Calculated properties

When Ni2PtZrSi4 (space group Pm) is calculated with WC, the density of states within about 0.2 eV of the Fermi level is 0.370 states/eV per atom.